Simulation summary

## Ga4Cr2O9 [P-3c1]
r2SCAN+U results
distance between the nearest gallium and oxygen atoms: 1.92 Å
distance between the nearest chromium and oxygen atoms: 1.97 Å

## AuCoTe2 [R-3m, No. 166]
DFT (r2SCAN) results
distance between the nearest cobalt and tellurium atoms: 2.55 Å
distance between the nearest gold and tellurium atoms: 2.60 Å

## Ga2KCsBr8 [R-3, No. 148]
r2SCAN+rVV10 results
distance between the nearest gallium and bromine atoms: 2.33 Å
distance between the nearest potassium and bromine atoms: 3.27 Å
distance between the nearest cesium and bromine atoms: 3.75 Å

## K2RbIF8 [I-4m2, No. 119]
DFT (r2SCAN) results
distance between the nearest iodine and fluorine atoms: 2.13 Å
distance between the nearest potassium and fluorine atoms: 2.73 Å
distance between the nearest rubidium and fluorine atoms: 2.76 Å

## MgSnTe2 [P3m1]
r2SCAN+rVV10 results
distance between the nearest magnesium and tellurium atoms: 2.79 Å
distance between the nearest tin and tellurium atoms: 3.02 Å

## Zn2Rh3V [Cmmm, No. 65]
DFT (r2SCAN) results
distance between the nearest vanadium and rhodium atoms: 2.51 Å
distance between the nearest rhodium and zinc atoms: 2.58 Å

## Na2Lu(CO3)2F [C2/c]
DFT (r2SCAN) results
distance between the nearest carbon and oxygen atoms: 1.26 Å
distance between the nearest lutetium and oxygen atoms: 2.20 Å
distance between the nearest lutetium and fluorine atoms: 2.21 Å
distance between the nearest sodium and oxygen atoms: 2.24 Å

## K2AgPbF6 [P21/c]
DFT (r2SCAN) results
distance between the nearest silver and fluorine atoms: 2.29 Å
distance between the nearest lead and fluorine atoms: 2.30 Å
distance between the nearest potassium and fluorine atoms: 2.67 Å

## Zr2TiNiPd3As4 [Pm]
DFT (r2SCAN) results
distance between the nearest nickel and arsenic atoms: 2.40 Å
distance between the nearest palladium and arsenic atoms: 2.43 Å
distance between the nearest zirconium and arsenic atoms: 2.66 Å
distance between the nearest titanium and arsenic atoms: 2.70 Å

## Ce2H2TeSe [P-3m1, No. 164]
DFT (r2SCAN) results
distance between the nearest cerium and hydrogen atoms: 2.38 Å
distance between the nearest cerium and selenium atoms: 3.09 Å
distance between the nearest hydrogen and tellurium atoms: 3.23 Å

## Al9CaSr2 [R-3m, No. 166]
DFT (r2SCAN) results
distance between nearest aluminum atoms: 2.70 Å
distance between the nearest calcium and aluminum atoms: 3.32 Å
distance between the nearest strontium and aluminum atoms: 3.33 Å

## Cs2KMo3F12 [R-3m]
r2SCAN+U results
distance between the nearest molybdenum and fluorine atoms: 2.02 Å
distance between the nearest potassium and fluorine atoms: 2.70 Å
distance between the nearest cesium and fluorine atoms: 2.94 Å

## Ta4AuAlC2 [P-6m2]
DFT (r2SCAN) results
distance between the nearest tantalum and carbon atoms: 2.16 Å
distance between the nearest tantalum and aluminum atoms: 2.86 Å
distance between the nearest tantalum and gold atoms: 2.88 Å

## MnIr4Al3 [Pmmm]
DFT (r2SCAN) results
distance between the nearest iridium and aluminum atoms: 2.56 Å
distance between the nearest manganese and iridium atoms: 2.60 Å

## Pt3LaSi [P4mm, No. 99]
DFT (r2SCAN) results
distance between the nearest platinum and silicon atoms: 2.32 Å
distance between the nearest lanthanum and platinum atoms: 3.02 Å

## Bi2Ca [Cmcm, No. 63]
r2SCAN+rVV10 results
distance between nearest bismuth atoms: 3.15 Å
distance between the nearest calcium and bismuth atoms: 3.33 Å